First-principles data

At the rev-vdW-DF2 level, tetragonal AuLaSb₂ (P4/nmm) shows a longitudinal acoustic velocity (v_L) of 3.42 km s⁻¹, a S-wave velocity V_S of 1.77 km s⁻¹ and a Debye temperature (Θ_D) of 198 K.